DFT results

Rb4La3YS8 [R-3m], temp. 600 K by r²SCAN+rVV10 → a-axis lattice thermal conductivity of a single 100 nm grain 1.3 W/(m·K), b-axis κ_ph within one 100 nm crystallite 1.3 W/(m·K), κ_L along c in a single 100 nm grain 0.87 W/(m·K)
europium(II) molybdate [I4_1/a], temp. 300 K by r2SCAN → a-axis lattice thermal conductivity of a single 100 nm grain 2.6 W/(m·K), b-axis κ_ph within one 100 nm crystallite 2.6 W/(m·K), κ_L along c in a single 100 nm grain 2.5 W/(m·K)
SrCa4Se5 [C2/m], temp. 600 K by r²SCAN+rVV10 → a-axis lattice thermal conductivity of a single 100 nm grain 3.1 W/(m·K), b-axis κ_ph within one 100 nm crystallite 3.4 W/(m·K), κ_L along c in a single 100 nm grain 3.0 W/(m·K)
NiIn2GeO6 [R3], temp. 300 K by r²SCAN+U → a-axis lattice thermal conductivity of a single 100 nm grain 5.9 W/(m·K), b-axis κ_ph within one 100 nm crystallite 5.9 W/(m·K), κ_L along c in a single 100 nm grain 5.2 W/(m·K)
Ba6Te5S [C2/m], temp. 600 K by r²SCAN+rVV10 → a-axis lattice thermal conductivity of a single 100 nm grain 1.4 W/(m·K), b-axis κ_ph within one 100 nm crystallite 1.2 W/(m·K), κ_L along c in a single 100 nm grain 1.3 W/(m·K)
M'-dysprosium orthotantalate, temp. 600 K by r2SCAN → a-axis lattice thermal conductivity of a single 100 nm grain 3.3 W/(m·K), b-axis κ_ph within one 100 nm crystallite 2.4 W/(m·K), κ_L along c in a single 100 nm grain 3.3 W/(m·K)
Ni2MnSnO6 [R3], temp. 600 K by r²SCAN+U → a-axis lattice thermal conductivity of a single 100 nm grain 4.6 W/(m·K), b-axis κ_ph within one 100 nm crystallite 4.6 W/(m·K), κ_L along c in a single 100 nm grain 4.8 W/(m·K)
AgMg2AlS4 [I-42m], temp. 300 K by r2SCAN → a-axis lattice thermal conductivity of a single 100 nm grain 2.2 W/(m·K), b-axis κ_ph within one 100 nm crystallite 2.2 W/(m·K), κ_L along c in a single 100 nm grain 2.4 W/(m·K)
FeVF6 [R-3], temp. 300 K by r²SCAN+U → a-axis lattice thermal conductivity of a single 100 nm grain 5.3 W/(m·K), b-axis κ_ph within one 100 nm crystallite 5.3 W/(m·K), κ_L along c in a single 100 nm grain 7.2 W/(m·K)
Ca2CuCoN2 [Pmmm], at 600 K by r2SCAN → a-axis lattice thermal conductivity of a single 100 nm grain 12 W/(m·K), b-axis κ_ph within one 100 nm crystallite 7.6 W/(m·K), κ_L along c in a single 100 nm grain 2.2 W/(m·K)
MgGa2Te4 [I-4], temp. 300 K by r²SCAN+rVV10 → a-axis lattice thermal conductivity of a single 100 nm grain 2.1 W/(m·K), b-axis κ_ph within one 100 nm crystallite 2.1 W/(m·K), κ_L along c in a single 100 nm grain 2.9 W/(m·K)
Ca(VO)2(PO4)2 [Fdd2], temp. 600 K by r²SCAN+U → a-axis lattice thermal conductivity of a single 100 nm grain 1.9 W/(m·K), b-axis κ_ph within one 100 nm crystallite 1.7 W/(m·K), κ_L along c in a single 100 nm grain 2.5 W/(m·K)